Calculated properties

compound  space group  system  functional  remark  result
amorphous SiO2 surface with a coverage of 4.1 OH/nm²  -  etch step (*O)3SiF + Cl2(g) → (*O)2SiClF + *OCl (Cl2 breaking the Si-O back bond), Si site, starting coordination 1 F (1.59 Å) + 3 O (1.60, 1.63, 1.63 Å), rupture of the 1.63 Å bond, lateral cell area 1.45 nm²  transition-state theory on RPBE//r2SCAN+rVV10  r2SCAN+rVV10 missed its lab check on barriers; a lower path may exist; a spin crossing wasn't calculated; its electronic state is in doubt; one patch of a glass that a learned potential made; one site of one small amorphous model; the reference surface relaxed to a lower form; the surface is metastable, as it has a lower form  log₁₀ of the barrier-crossing rate (s⁻¹ per free site) from the gas phase at 25 °C and 1 Torr -51.1; log₁₀ of the barrier-crossing rate (s⁻¹ per free site) from the gas phase at 250 °C and 1 Torr -27.9; log₁₀ of the barrier-crossing rate (s⁻¹ per free site) from the gas phase at 600 °C and 1 Torr -15.3
a-In–Ga–Zn–O with cation ratio In:Ga:Zn = 4:1:1  -  O atom (bonded to 5 In at 2.19 to 2.41 Å), quenched sample no. 6, free of defects  r2SCAN with semicore states  such values missed their lab check; a learned potential made the glass  ¹⁷O quadrupolar coupling constant C_Q 2.32 MHz
(2×1) dimer reconstruction of silicon (100) bearing one chemisorbed hydrogen atom on each dimer atom  -  reaction Si-H* + Al(OMe)3 → Si-Al(OMe)2* + MeOH (ligand exchange on a hydrogen-ended surface), slab area 1.18 nm² per cell  rev-vdW-DF2//r2SCAN+rVV10  not checked against measurements  energy barrier relative to the adsorbed reactants 0.84 eV; saddle-point energy relative to the reactant asymptote 0.25 eV; reverse barrier from the adsorbed products 0.82 eV; overall ΔE‡ including the desorption step (greatest rise from any state to any that follows it) 1.13 eV
bare (-111) surface of monoclinic ZrO2  -  O atom (bonded to C) of intact adsorbed CO, adsorbed at an areal density of 0.75/nm²  r2SCAN+rVV10  -  r(O-C) 1.12 Å; height relative to the topmost heavy atom of the surface before adsorption 2.4 Å
Mo3Si  Pm-3n  S migration by the interstitial mechanism, under 1 bar each of H2S and H2, as if the solution stayed dilute and no compound formed  r2SCAN+rVV10 + harmonic transition-state theory on rescaled r2SCAN geometries and vibrations  not checked against measurements  base-10 logarithm of the permeability in atoms per meter per second at 100 °C -63.3; base-10 logarithm of the permeability in atoms per meter per second at 400 °C -26.0; base-10 logarithm of the permeability in atoms per meter per second at 800 °C -8.7
amorphous InGaZnO4 with 6.9 OH per nm²  -  reaction O-SiH(NMe2)2* + H2O → O-SiH(NMe2)(OH)* + HNMe2 (co-reactant's ligand exchange; following O-H* + SiH(NMe2)3 → O-SiH(NMe2)2* + HNMe2; the grafted Si is bonded to one O of the surface), 1.16 nm² cell  HSE06-D3(BJ)//r2SCAN+rVV10  one patch of a glass that a learned potential made  computed thin-slab band gap including surface states before the reaction 2.96 eV; top of the slab's occupied states referenced to vacuum before the step -6.37 eV; E_LUMO − E_vac of the slab before reaction -3.40 eV; computed electronic gap of the thin slab model with its surface states following the reaction and release of any volatile product 2.91 eV; E_HOMO − E_vac of the slab after the reaction step with any gaseous product removed -6.37 eV; vacuum-referenced LUMO level of the slab after the step and desorption of any gaseous product -3.46 eV
isolated Ar atom on unsupported monolayer MoSe2 (1H phase) with one upper-surface Se vacancy  -  at the transition state for permeation  r2SCAN+rVV10  bonds of the sheet break open; new bonds form within the sheet  maximum guest harmonic frequency in the rigid-sheet approximation 333 cm⁻¹; 2nd highest harmonic normal-mode frequency of the guest with all host atoms fixed 191 cm⁻¹; imaginary frequency along the reaction coordinate with the sheet fixed 103 cm⁻¹
thermal ALD of ScSi on Sc/Si-terminated ScSi(010) (axes c < a < b) from ScBr3, then SiCl4, then H2  -  doses: 10 Pa for 2 s then 100 Pa for 10 s then 100 Pa for 10 s, with 5 s purges  a mean-field microkinetic model on optB88-vdW//rev-vdW-DF2 (worse than guessing on published processes)  this model missed its lab check; the model has no silicide that is richer in Si; saturation is unsure, as dense layers rebuild the surface; no growth of ScSi, with solid ScCl3 favoured; that may be false, as this functional puts deposition too far uphill  net number of Sc atoms deposited per unit area per cycle at 100 °C 0.00 atoms/nm²; net number of Sc atoms deposited per unit area per cycle at 200 °C 0.00 atoms/nm²; net number of Sc atoms deposited per unit area per cycle at 300 °C 0.00 atoms/nm²
cubic O3Y2  Ia-3, cubic  Si on the Y site adjacent to Ge on the Y site (Si_Y–Ge_Y), charge +1, spin 1/2, on the Y site with 6 O at a mean 2.28 Å and the Y site with 6 O at a mean 2.28 Å, about C1 symmetry, nucleus: Ge with 3 O at 1.82 to 1.89 Å, part of the defect and with the most spin  PBEsol on HSE06 geometries  this charge is never the stable one; the sign means little, as η is near 1  ⁷³Ge quadrupolar coupling constant 17.1 MHz
cubic Cu  Fm-3m, cubic  free-standing 3.1 nm thick (111) film, thickness: 15 atomic layers, top-side adsorbate: ordered O at 9 atoms/nm², temperature: 300 K, transport direction: [1-21]  PBEsol on rescaled r2SCAN geometries  not checked against measurements; functionals differ widely on its moments  ballistic conductance per unit width at E − EF = -0.2 eV 35.8 G₀/nm; ballistic conductance per unit width at E − EF = -0.1 eV 36.0 G₀/nm; ballistic conductance per unit width at E − EF = +0.1 eV 35.8 G₀/nm; ballistic conductance per unit width at E − EF = +0.2 eV 35.3 G₀/nm
a-In–Ga–Zn–O with cation ratio In:Ga:Zn = 1:3:6  -  O atom (bonded to 1 In and 3 Zn; 2.57 Å from the defect) at an O vacancy holding one H (charge -1; as H on metal; the missing O was bonded to 1 In, 1 Ga and 2 Zn; nearest metals Zn at 1.5 Å, Ga at 1.7 Å, Zn at 2.0 Å, In at 2.6 Å and Ga at 3.5 Å)  HSE06 on r2SCAN geometries  such values missed their lab check; a learned potential made the glass; metals trap two of the electrons, and in HSE06 such forms are almost never as stable as charge +1  ¹⁷O quadrupolar coupling constant C_Q -1.91 MHz
zinc-blende AsGa  -  As vacancy defect adjacent to C on the As site (v_As–C_As), charge +1, spin 1/2, about Cs symmetry, nucleus: As with 4 Ga at 2.44 to 2.47 Å, 2.44 Å from the atom with the most spin  DD-PBE0 on HSE06 geometries  this charge is never the stable one; the isotropic part lacks core polarization  ⁷⁵As isotropic hyperfine coupling constant a_iso 15.2 MHz; ⁷⁵As anisotropic HFCC (A∥ − A_iso)/2 14.0 MHz